We ran PBEsol on HSE06 geometries on N incorporated on the O sublattice in A-type La2O3 (charge 0, spin 1/2, on the O site with 6 La at a mean 2.73 Å, about D3d symmetry) and found that its sum of La atomic spin populations is 0.04 electrons, its sum of N atomic spin populations is 0.84 electrons and its sum of O atomic spin populations is 0.11 electrons.
When polar orthorhombic HfO2 (space group Pca2_1) with 6.25% of the cations replaced by Sc and 3.12% of the anions replaced by F (stress-free, one quasi-random Hf30Sc2O62F2 cell, uniform polarization reversal with the polar and spacer layers swapping roles) is calculated with r2SCAN+rVV10 (remark: another path to the same state is lower), the saddle-point volume per cation site is 35.13 Å^3 and the theoretical VBM–CBM gap (at the transition state) is 5.52 eV.